DFT results

* the gas-phase silylation CrO2Cl2 + SiH4 → CrO2(SiH3)Cl + HCl: ωB97X-D3(BJ) (remark: a species has a lower, rearranged form) Cr-Si distance (new bond in the first product) 2.39 Å, Cr-Si Mayer bond order (new bond in the first product) 0.80, Hirshfeld charge on the Cr in the first product 0.60 e